Calculated properties

## palladium thallium selenide Pd₃Tl₂Se₂ in R3̄m
r²SCAN results
shear modulus: 18 GPa
Young modulus: 49 GPa

## SrBi2Se4 in R-3m
HSE06+D3 results
calculated bandgap energy: 1.07 eV